Calculated properties

BaPb3Se4 [I4/mmm] was studied in r2SCAN+rVV10, where its me* equals 0.19 m_0.
LiSn(CN2)N [P3m1] was studied in r2SCAN meta-GGA, where its me* equals 0.28 m_0.
Within r2SCAN+rVV10, CuZrTaS5 [Cmc21] is found to have a me* of 0.58 m_0.
Within r2SCAN+rVV10, Cs2NiO2 [I4/mmm, #139] is found to have a me* of 44.24 m_0.
Within r2SCAN meta-GGA, KMgSb [P4/nmm] is found to have a me* of 0.32 m_0.
Tl3TaS4 [I-43m] was studied in r2SCAN meta-GGA, where its me* equals 1.22 m_0.
Within HSE06 with spin-orbit coupling where it matters, Ca2HfS4 [Pbam] (carriers: electrons) is found to have a me* of 0.58 m_0.
Within r2SCAN meta-GGA, AgMgInCl6 [P312] is found to have a me* of 0.61 m_0.